Crystal, Symmetry, System, Method, Remark, Result, measured
Mn2IrO4, P2/m, -, DFT-HSE06, -, largest local magnetic moment (spin contribution) 4.449 Bohr magnetons, -
RbVBr3, P63/mmc, -1.5% uniaxial strain along [1-100], DFT-r2SCAN, -, "largest local magnetic moment (spin contribution) 2.659 Bohr magnetons; ΔE vs. the undeformed cell 0.650 meV/atom; uniaxial stress (+ tensile, − compressive) -0.420 GPa", "unstrained RbVBr3 (P63/mmc): ordered moment 1.53 μB (for V, neutron diffraction)"
VMgO3, #63, -, DFT-PBEsol, -, largest local magnetic moment (spin contribution) 0.992 Bohr magnetons, -
NiAlNa2O4, #10, -, DFT-HSE06, not the ground state, largest local magnetic moment (spin contribution) 0.896 Bohr magnetons, -
CoCrCaC2, #119, uud state, DFT-PBEsol, doubtful, largest local magnetic moment (spin contribution) 0.225 Bohr magnetons, -
CrNa3Br6, #163, using the Na3CrCl6 cell parameters, DFT-r2SCAN, -, largest local magnetic moment (spin contribution) 2.816 Bohr magnetons, -
TlGdSe2, #166, -, B3PW91, -, largest local magnetic moment (spin contribution) 6.860 Bohr magnetons, -
VMnCsF6, #149, -, DFT-PBEsol, -, largest local magnetic moment (spin contribution) 4.528 Bohr magnetons, -